First-principles data

[DD-r2SCAN] anatase titanium dioxide, cobalt-on-titanium substitution, net spin 2 μB at charge +1 and 1 μB at charge 0 (remark: the same atoms are lower as another defect): mass-weighted displacement ΔQ between the charge states (+1/0) = 2.57 amu^½ Å, largest displacement of an atom between the charge states (+1/0) = 0.28 Å
[HISS] wurtzite GaN (P63mc), As on N's site next to B on Ga's site, net spin 0 μB at charge +2 and 1 μB at charge +1: mass-weighted displacement ΔQ between the charge states (+2/+1) = 5.09 amu^½ Å, largest displacement of an atom between the charge states (+2/+1) = 0.64 Å